First-principles data

[DFT (r2SCAN)] Ti2NbMo3 [Amm2, orthorhombic]: mean atomic volume = 16.2 Å3/atom
[DFT (PBEsol)] ZrTi2Co3Cu6 [Fmmm]: mean atomic volume = 12.3 Å3/atom
[HISS+SOC] K2In2IBr5 [P1, triclinic]: mean atomic volume = 38.2 Å3/atom
[DFT (r2SCAN)] BaSrW2O8 [I-4, tetragonal]: mean atomic volume = 15.8 Å3/atom